[r²SCAN] TiNbMo₂ (Imm2), +1.6% uniaxial strain along [100]: largest Ti–ligand distance in the first coordination shell = 3.239 Å, mean strain normal to the load axis = -0.497 %
[GGA-PBE] TiGeO₄ (Cmmm): largest Ti–ligand distance in the first coordination shell = 2.014 Å
[GGA-PBE] Ti₄CN₃ (C2/m), +1% biaxial strain in the (010) plane: largest Ti–ligand distance in the first coordination shell = 2.179 Å, strain component in the direction normal to (010) = -0.537 %
[r²SCAN] HfTaTi₂O₈ (Pmmm), +1% biaxial strain in the (001) plane: largest Ti–ligand distance in the first coordination shell = 2.070 Å, strain component in the direction normal to (001) = -0.443 %
[r²SCAN] TiNbGe₂ (Cmmm), at 2.5 GPa: largest Ti–ligand distance in the first coordination shell = 2.582 Å, dilatation ΔV/V = -1.748 %
[GGA-PBEsol] TiGeSi₂N₄O₂ (P1), +1% uniaxial strain along [010]: largest Ti–ligand distance in the first coordination shell = 1.917 Å, mean strain normal to the load axis = -0.300 %
[GGA-PBE] TiPdSi₂ (P2₁/m), +0.8% biaxial strain in the (100) plane: largest Ti–ligand distance in the first coordination shell = 2.783 Å, strain component in the direction normal to (100) = -0.843 %
[GGA-PBE] ferric titanate (Cmc2₁), +1.5% uniaxial strain along [100]: largest Ti–ligand distance in the first coordination shell = 2.083 Å, mean strain normal to the load axis = -0.597 %
[LDA] FeB-type TiSi (Pnma), -3.6% uniaxial strain along [100]: largest Ti–ligand distance in the first coordination shell = 2.679 Å, mean strain normal to the load axis = 1.011 %
[GGA-PBE] LiAlTi₂O₆ (Pmm2), at 3 GPa: largest Ti–ligand distance in the first coordination shell = 1.909 Å, dilatation ΔV/V = -10.69 %
[LDA] Ti2GaAl (Pmm2): largest Ti–ligand distance in the first coordination shell = 2.804 Å
[GGA-PBE] Ti₂PtPdSi₄ (Pm), -2.4% biaxial strain in the (100) plane: largest Ti–ligand distance in the first coordination shell = 3.097 Å, strain component in the direction normal to (100) = 4.664 %
[GGA-PBEsol] tetragonal perovskite BTO, -1.5% biaxial strain in the (100) plane (remark: doubtful): largest Ti–ligand distance in the first coordination shell = 2.135 Å
[r²SCAN] HfTi₅Si₆ (Pmmm): largest Ti–ligand distance in the first coordination shell = 2.908 Å
[GGA-PBE] HfTi3Si4 (Pm), +1.5% biaxial strain in the (001) plane: largest Ti–ligand distance in the first coordination shell = 2.834 Å, strain component in the direction normal to (001) = -1.248 %
[GGA-PBEsol] ordered Hf₀.₅Ti₀.₅O₂ (Pc), -1.5% biaxial strain in the (010) plane: largest Ti–ligand distance in the first coordination shell = 2.156 Å, strain component in the direction normal to (010) = 1.567 %